DFT results

* Hf-Zr-Pd-Ag compound Hf2Zr6Pd3Ag (space group #123): DFT (r2SCAN) number of electrons in occupied 5d states per Hf atom 2.9, DOS-weighted average of E − E_F over occupied Hf 5d states -1.94 eV, number of electrons in occupied 4d states per Zr atom 3.1, DOS-weighted average of E − E_F over occupied Zr 4d states -1.63 eV, number of electrons in occupied 4d states per Pd atom 9.2, DOS-weighted average of E − E_F over occupied Pd 4d states -3.89 eV
* Sc-Ru-Ga compound Sc2RuGa (space group #123): DFT (r2SCAN) average QTAIM atomic volume of Sc 10.8 Å3, average QTAIM atomic volume of Ru 24.6 Å3, average QTAIM atomic volume of Ga 23.8 Å3
* Ba-Ca-Pt-Ga compound BaCaPtGa (space group #38): DFT (r2SCAN) average QTAIM atomic volume of Ba 31.5 Å3, average QTAIM atomic volume of Ca 17.8 Å3, average QTAIM atomic volume of Pt 38.9 Å3, average QTAIM atomic volume of Ga 32.3 Å3
* Ta-Nb-Ru compound Ta4Nb3Ru (space group #123): DFT (r2SCAN) interband ε_2 at 3 eV 16, interband ε_2 at 5 eV 18
* NH4Zn4(NH3)(PO4)3 (space group #2): DFT (r2SCAN) average QTAIM atomic volume of Zn 10.8 Å3, average QTAIM atomic volume of P 2.8 Å3, average QTAIM atomic volume of O 16.4 Å3, average QTAIM atomic volume of N 15.5 Å3, average QTAIM atomic volume of H 3.1 Å3
* Ca-Mn-Ga compound CaMn4Ga8 (space group #139): DFT (r2SCAN) Mn–Ga nearest-neighbor distance 2.59 Å, Ca–Ga nearest-neighbor distance 3.01 Å
* Sr2IrSi3 (space group Fmmm): DFT (r2SCAN) density of states at the Fermi energy 0.38 per eV per atom
* Cs2KFeCl6 (space group Fm-3m): r²SCAN+U+rVV10 chlorine electric field gradient (V_zz) 9.80 ×10²¹ V/m², asymmetry parameter η of the Cl EFG tensor 0.00, magnitude of C_Q(Cl) 19.4 MHz, highest nuclear quadrupole resonance frequency of chlorine 9.68 MHz
* CaLa6Zn5 (space group Cmmm): DFT (r2SCAN) cell volume per atom 28 Å³/atom
* zirconium tantalum carbide (Zr2TaC2) (space group #15): DFT (r2SCAN) worst-axis ρ_0λ 25.9 ×10⁻¹⁶ Ω m²
* ZrPd7Ge2 (space group I4/mmm): DFT (r2SCAN) number of electrons in occupied 4p states per Ge atom 2.8, DOS-weighted average of E − E_F over occupied Ge 4p states -4.29 eV
* Y-Ir-Al compound Y4IrAl12 (space group #229): DFT (r2SCAN) unscreened free-electron (Drude) plasma energy 3.52 eV, lowest plasmon energy 15.33 eV, percentage of solar radiation absorbed by an opaque slab 40 %, VLT (10 nm film) 18 %, average imaginary part of the interband relative permittivity (800–2500 nm) 43
* Cs2Li2GeCl6 (space group #12): r²SCAN+rVV10 cell volume per atom 29 Å³/atom
* Pt-Au-Zn compound PtAu14Zn (space group #38): DFT (r2SCAN) worst-axis ρ_0λ 17.6 ×10⁻¹⁶ Ω m²
* Sc-Cu-Au compound Sc6CuAu5 (space group #65): DFT (r2SCAN) density of states at the Fermi energy 0.61 per eV per atom
* nickel tin sulfide (NiSnS) (space group #29): DFT (r2SCAN) Ni–S nearest-neighbor distance 2.31 Å, Sn–S nearest-neighbor distance 2.53 Å